formula	symmetry	case	functional	longest Rh–neighbour distance in the first coordination sphere [Å]	mean transverse normal strain [%]
In10Rh2ZrCa	Pmmm, no. 47	uniaxial strain ∥ [001]: -1.2%	PBE	2.783	0.340
IrRhCo2	Cm	+2% uniaxial strain along [010]	PBEsol	2.675	-0.489